TlCdRhCl6 (P312) (+1% biaxial strain in the (10-10) plane) was studied in HISS+SOC, where its computed bandgap equals 3.92 eV.

NaAgHgSiSeTe3 (P1) was studied in DFT-PBEsol, where its polycrystalline shear modulus in the Voigt-Reuss-Hill approximation equals 10.38 GPa, its E_Hill equals 26.63 GPa, its ω_max(Γ) of the simulation cell equals 398.8 cm⁻¹, its isotropic Poisson ratio (VRH) equals 0.284, its aggregate compressional wave velocity VP equals 2.427 km s⁻¹ and its S-wave velocity of the polycrystalline material equals 1.334 km s⁻¹.

Within GAM, rhombohedral Cd2HgBe2S5 (R3m) is found to have a V/N of 22.0 A^3/atom.

When NiSi2 (CaF2 type, Fm-3m) is measured, the formation enthalpy is -20.7 kcal/mol. Within DFT-PBEsol, orthorhombic NiSi2 (Pnnm) is found to have a formation enthalpy of -0.31 eV/atom.

trigonal MgHgZn2S4 (P3m1) was studied in DFT-PBEsol (remark: without LO-TO splitting), where its highest phonon wavenumber at q = 0 (without LO–TO splitting) equals 380 cm⁻¹.

Within optPBE-vdW, trigonal Ti2ZrS4Se2 (P3m1) (at the lattice parameters of Hf2ZrS4Se2) is found to have a computed bandgap of 0.15 eV.

hexagonal KIF2 (P63/mmc) ((10-10)-plane biaxial strain: +3%) was studied in PET-MAD-S 1.6 (machine-learned potential), where its lowest ω_opt(Γ) (< 0 if imaginary) equals -32.99 cm⁻¹.

monoclinic Bi2Ti4O11 (C2/m) was studied in DFT-PBEsol (remark: without LO-TO splitting), where its highest phonon wavenumber at q = 0 (without LO–TO splitting) equals 882 cm⁻¹.